Simulation summary

Task: estimate the DFT (r2SCAN) result for AlGaRb2S4 (C2) (remark: doubtful: this method may have relaxed the cell to another structure than the given one).
Answer: calculated direct band gap 3.700 eV

Task: estimate the r2SCAN-L result for SSn (P21/m).
Answer: direction-averaged hole mass mh (harmonic mean) 0.210 mₑ
Experiment gives SSn (orthorhombic, Pnma) a hole mass of 0.95 m_e (density-of-states).